tetragonal CoMn (P4/mmm, No. 123), cell parameters taken from IrMn / PBEsol / electronic density of states near the Fermi level (within about 0.4 eV) 1.571 states/eV per atom / spin polarization near E_F -31.22 % / Hill shear modulus 61.18 GPa / VRH Young's modulus 125.0 GPa / highest spin moment of any atom 2.954 Bohr magnetons / VRH Poisson's ratio 0.021
Na2ScRuO6 (P4/mmm), P4/mmm order with 33% unlike pairs / vdW-DF / electronic density of states near the Fermi level (within about 0.4 eV) 0.628 states/eV per atom / highest spin moment of any atom 0.004 Bohr magnetons
MgFeCl6 (R-3), spins ferromagnetic / PBEsol / electronic density of states near the Fermi level (within about 0.4 eV) 0.475 states/eV per atom / spin polarization near E_F -86.87 % / highest spin moment of any atom 1.630 Bohr magnetons
tetragonal AgPdTi8Zn2 (I4/mmm, No. 139), +0.5% [001] uniaxial strain / r2SCAN+D3(BJ)-ATM / electronic density of states near the Fermi level (within about 0.4 eV) 0.667 states/eV per atom / strain energy per atom 0.059 meV per atom / uniaxial stress (tension positive) 0.296 GPa
cubic CoGaRuZr (F-43m, No. 216) / r2SCAN / electronic density of states near the Fermi level (within about 0.4 eV) 0.217 states/eV per atom
orthorhombic MnCoSi (Pnma), -2% uniaxial strain along [010] / PBEsol / electronic density of states near the Fermi level (within about 0.4 eV) 0.753 states/eV per atom / spin polarization near E_F -16.80 % / highest spin moment of any atom 2.695 Bohr magnetons / strain energy per atom 2.866 meV per atom / uniaxial stress (tension positive) -3.636 GPa; vs experiment: unstrained MnCoSi (TiNiSi type, Pnma): ordered moment = 3 μB (for Mn, approximate)
NbGa12 (Im-3) / LDA / electronic density of states near the Fermi level (within about 0.4 eV) 0.427 states/eV per atom
monoclinic Al7Co2Nb2Ta (Cm, No. 8), -0.75% [010] uniaxial strain / LDA / electronic density of states near the Fermi level (within about 0.4 eV) 0.670 states/eV per atom